When an O atom (bonded to 2 In and 1 Zn; 3.99 Å from the defect) at an O vacancy (charge +2; the missing O was bonded to 1 In, 1 Ga and 1 Zn; nearest metals Zn at 2.1 Å, In at 2.5 Å, Ga at 3.0 Å, Ga at 3.1 Å and Ga at 3.5 Å) in non-crystalline InGaZnO4 formed by cooling at 270 kelvin per picosecond is calculated with r²SCAN (remark: such values missed their lab check; a learned potential made the glass), the quadrupole coupling C_Q of ¹⁷O is 5.17 MHz and the field-gradient asymmetry η is 0.09. When dmbd adsorbed on Al-terminated RuAl(100) (dmbd: 2,3-dimethylbutadiene) is calculated with rev-vdW-DF2, the zero-point energy change on adsorption is -0.02 eV, the net Bader charge on the adsorbate is -1.54 e, the work function change on adsorption (one adsorbate per 1.07 nm²) is 0.10 eV and the highest harmonic wavenumber of the adsorbate is 2998 cm-1. We ran r2SCAN+rVV10 on a surface O atom (bonded to H and 2 Hf; 0.1 Å above the adsorbate-free surface's top heavy atom) beside reacted H2S (split into SH (on Hf) and H (on O)) on pristine monoclinic HfO2(-111) (at a coverage of 0.76/nm²) (remark: other products may be lower) and found that its bond length O-H is 0.96 Å, its shortest bond length O-Hf is 2.15 Å and its longest bond length O-Hf is 2.18 Å. When a Zn atom (bonded to 4 O and 1 H; to 5 O without the defect; 1.77 Å from the defect) at an O vacancy holding one H (charge -1; as H on metal; the missing O was bonded to 4 Zn; nearest metals Zn at 1.9 Å, Zn at 2.1 Å, Zn at 2.1 Å, Zn at 2.8 Å and Zn at 3.0 Å) in a-In–Ga–Zn–O with cation ratio In:Ga:Zn = 1:1:4 is calculated with r²SCAN (remark: not checked against measurements; a learned potential made the glass; it may ionize in a larger cell; metals trap two of the electrons, and in HSE06 such forms are almost never as stable as charge +1; without the cell's charged background, about 0.2 eV higher per unit of positive charge; with the core hole its sign may differ), the initial-state Zn 1s binding-energy shift (relative to its element's mean in the defect-free film) is 0.43 eV and the initial-state Zn 1s binding-energy shift (relative to the same atom without the defect) is 0.41 eV. We ran RPBE on rescaled r2SCAN geometries on a self-supporting film (orientation (110), thickness 2.24 nm) of W [Im-3m] (10 monolayers) (remark: this method missed its lab check on elements' work functions) and found that its work function is 4.65 eV. We ran r²SCAN on an NbOI2-type monolayer of NbOBr2 (at -2% biaxial strain, relaxed from a polar start) (remark: the same calculation in r2SCAN+rVV10 missed its lab check; it has no polar well) and found that its polar displacement of the metals along the metal-oxygen chain axis is 0.023 Å. When an O atom (bonded to 2 In and 1 Ga; 3.06 Å from the defect) at an O vacancy holding one H (charge -1; as H on metal; the missing O was bonded to 2 In and 1 Ga; nearest metals Ga at 1.8 Å, In at 2.2 Å, In at 2.2 Å, Ga at 3.4 Å and In at 3.5 Å) in amorphous In-Ga-Zn oxide (In:Ga:Zn = 2:3:1) is calculated with HSE06 on r2SCAN geometries (remark: such values missed their lab check; a learned potential made the glass; it may ionize in a larger cell; metals trap two of the electrons, and in HSE06 such forms are almost never as stable as charge +1; includes a lasting rearrangement of the glass), the quadrupole coupling C_Q of ¹⁷O is 4.30 MHz. When a free-standing ZrO2 slab (parent phase: non-polar orthorhombic Pbcn, orientation: (100), cation layers: 6) (planes indexed using lattice constants 5.0, 5.6, 5.2 Å, after adsorption of 1 H2O on each face of the 29 Å² cell) is calculated with HSE06 on r2SCAN+rVV10 geometries (remark: not checked against measurements; the Pbcn crystal isn't quite a minimum; sensitive to the arrangement of H; the k-mesh can miss a band edge), the ionisation energy (mean of both faces) is 7.70 eV, the electron affinity (mean of both faces) is 2.08 eV and the calculated band gap (counting any surface states) is 5.61 eV. We ran harmonic transition-state theory on r2SCAN+rVV10//rev-vdW-DF2 on the reaction Ti(N(CH3)2)(NH3)(Cp)* → Ti(NH3)(Cp)* + N(CH3)2* on N/Ti-terminated TiN(100) (remark: the same calculation in rev-vdW-DF2 missed its lab check on barriers; a lower path, on which other bonds change too, may exist) and found that its log10 of the forward rate constant in s⁻¹ (200 °C) is -1.8, its log10 of the forward rate constant in s⁻¹ (300 °C) is 0.8, its log10 of the forward rate constant in s⁻¹ (400 °C) is 2.6 and its log10 of the backward rate constant in s⁻¹ (300 °C, per site at unit coverages) is 7.7. We ran ωB97M-V//ωB97X-D3(BJ) on the gas-phase dissociation SiMe2F(NHSiMe3)⁺ → SiMe2F + NHSiMe3⁺ (rearranged) (remark: not checked against measurements) and found that its dissociation energy at 0 K is 2.22 eV. We ran LAK on r2SCAN geometries on an O atom (bonded to 2 In and 2 Zn; 2.94 Å from the defect) at interstitial H (charge -1; as H on metal; nearest metals Zn at 1.6 Å, Zn at 1.9 Å, In at 2.7 Å, Zn at 2.9 Å and Zn at 2.9 Å) in amorphous indium zinc oxide with an atomic In:Zn ratio of 1:3 (remark: such values missed their lab check; a learned potential made the glass; usually not the lowest form at this charge; includes a lasting rearrangement of the glass) and found that its quadrupole coupling C_Q of ¹⁷O is 1.79 MHz. When a C atom (bonded to 4 Si at 1.85 to 1.90 Å; 2.6 Å from the defect's centre; 1.4 Å into the 4H-SiC from the interface at the Si face (0001) of 4H-SiC) at a C dangling bond (backed by three Si, a C adatom on the hollow site) (charge 0; spin moment 1 μB; 0.4 Å into the amorphous SiO2 from the interface at the Si face (0001) of 4H-SiC) in a stack of SiO2 on the polar faces of 4H-SiC (model 4) is calculated with r2SCAN ΔSCF on HSE06 geometries (remark: atoms' shifts narrowly missed their lab check; one small model of the interface; the mean of any spin-split line), the core-level C 1s binding-energy shift (relative to the mean line inside the 4H-SiC without the defect) is -0.22 eV. When the aqueous cleavage of the Si-O bond of Si(CH=CH2)(OH)2-OSiH3 (a cluster model of a low-k film or a silane's monolayer) by HF (3 added explicit waters, c(etchant) = 1 mol/L, along the associative path) is calculated with PBE0-D3(BJ)/SMD//B3LYP-D4 (remark: this method missed its lab check; in ωB97M-V/SMD it lies below a neighboring minimum, so is no barrier from that side), the Gibbs energy of the second transition state relative to the separated reactants (H transfer, 25 °C) is 45.2 kJ/mol and the Gibbs energy of the third transition state relative to the separated reactants (Si-O breaks, 25 °C) is 44.0 kJ/mol. We ran G0W0@r2SCAN + r2SCAN relaxation energies on Br(N) in β-N4Si3 [P6_3/m] (2c site, 3-fold coordinated by silicon, average site–Si distance 1.73 Å) (remark: the host's gap may be too narrow; not converged with the cell's size; not checked against measurements) and found that its transition level above valence band (+2/+1) is 2.90 eV and its transition level above valence band (+1/0) is 3.26 eV. We ran HSE06 + transition-state theory with a kT/h prefactor on a single oxygen vacancy near the interface between (100)-oriented orthorhombic Hf0.5Zr0.5O2 and the amorphous SiO2 beneath it (0.7 Å into the orthorhombic Hf0.5Zr0.5O2 from interface 1, total charge +2, reaction: H in the O vacancy + H on a nearby anion → the vacancy + H2) (remark: one path at one site in one model; not checked against measurements) and found that its log10 of the zero-point-corrected forward rate per second (at 125 °C) is 0.2, its log10 of the zero-point-corrected forward rate per second (at 400 °C) is 5.6, its log10 of the zero-point-corrected reverse rate per second (at 125 °C) is 10.5 and its log10 of the zero-point-corrected reverse rate per second (at 400 °C) is 11.7. We ran r2SCAN-D4//ωB97X-D3(BJ) on the precursor complex in the gas-phase ligand metathesis of NbCl5 with SiH3N(CH3)2 yielding Nb(N(CH3)2)Cl4 and SiH3Cl (S = 0) (remark: not checked against measurements) and found that its enthalpy at 298 K relative to the separated reactants is -66.0 kJ/mol. We ran harmonic transition-state theory on RPBE//rev-vdW-DF2 on the reaction Ru(cyclo[C(CH2CH3)CCHCHCH])(EtCp)* → Ru(EtCp)* + cyclo[C(CH2CH3)CCHCHCH]* on Ru(10-15) (remark: the barrier may be too low, as DFT didn't follow the whole path) and found that its log10 of the forward rate constant in s⁻¹ (200 °C) is 1.2, its log10 of the forward rate constant in s⁻¹ (300 °C) is 3.1, its log10 of the forward rate constant in s⁻¹ (400 °C) is 4.5 and its log10 of the backward rate constant in s⁻¹ (300 °C, per site at unit coverages) is 3.3. We ran r²SCAN on B-doped SiGe (F-43m, 8.7×10²⁰ cm⁻³, 3.7% of Si sites substituted) (ordered alloy phase, periodic dopants in the neutral charge state, undoped r2SCAN lattice vectors, spin-orbit effects omitted) (remark: the same calculation in HSE06 missed its lab check) and found that its calculated change in the band gap on doping (between the host-like band edges) is -0.016 eV. We ran r²SCAN on Co(Cu) in cuprite (Cu2O) and found that its Bader charge of the Co atom (defect charge +1) is 0.89 e and its Bader charge of the Co atom (defect charge 0) is 0.67 e. We ran HSE06-D3(BJ)//r2SCAN+rVV10 on the etch step (*Si)2SiCl2 + HCl(g) → (*Si)SiCl3 + *SiH (HCl breaking the Si-Si back bond; once the site has reacted with 1 HCl) on Si(100) 2×1 with both atoms of every dimer bearing one Cl (1.18 nm² slab cell) (remark: r2SCAN+rVV10 missed its lab check on barriers; includes the strain of a crowded layer) and found that its activation barrier (from the adsorbed state) is 1.87 eV, its transition-state energy (relative to the separated reactants) is 1.68 eV, its reverse barrier is 2.15 eV and its overall barrier (largest rise from any state to a later one) is 1.87 eV. We ran rev-vdW-DF2 with HSE06 band edges on Ga(Sb) in orthorhombic Sb2Se3 (substitutional on Wyckoff site 4c, surrounded by 5 selenium atoms at a mean 2.84 Å, atoms taken from and returned to the pure elements) (remark: not checked against measurements) and found that its formation energy with Fermi level in mid gap is -0.09 eV and its most stable charge with Fermi level in mid gap is 0.00 e. We ran HSE06 on r2SCAN+rVV10 geometries on HfO2:Ta,N (P21/c monoclinic) with 3.12% cation-site Ta and 1.56% anion-site N (zero stress, one Hf31TaO63N special quasirandom structure (SQS)) (remark: not checked against measurements) and found that its highest filled level relative to the polar Pca21 phase's (aligned at the anions) is -0.11 eV and its lowest empty level relative to the polar Pca21 phase's (aligned at the anions) is -0.08 eV. When a single gas-phase pair of neutral Ga and Rh atoms (energetically lowest electronic state obtained) is calculated with scalar-relativistic r2SCAN, the highest occupied orbital energy (0.7 Å apart) is -4.70 eV, the highest occupied orbital energy (0.8 Å apart) is -4.64 eV, the highest occupied orbital energy (0.9 Å apart) is -4.49 eV, the highest occupied orbital energy (1 Å apart) is -4.36 eV, the highest occupied orbital energy (1.1 Å apart) is -4.16 eV and the highest occupied orbital energy (1.2 Å apart) is -3.81 eV. We ran r2SCAN-D4/SMD//B3LYP-D4 on the aqueous cleavage of the Hf-O bond of Hf(OH)3-OZr(OH)3 (a cluster model of doped or mixed HfO2) by acid hydrolysis with H3O⁺ (with 3 extra water molecules treated explicitly, 1 mol L⁻¹ etchant, via hydrolysis) (remark: this method missed its lab check; the change with temperature is unreliable; the metal has fewer neighbors than in many solids, so may react far more easily than its film; the metal may hold too few waters; ωB97M-V's barriers on metals are below measured ones; forms with a further bridge, which can be much lower, were left out) and found that its log10 of the Eyring rate per bond in s⁻¹ (80 °C, 1 mol/L of etchant) is 4.9 and its log10 of the Eyring rate per bond in s⁻¹ (160 °C, 1 mol/L of etchant) is 6.3.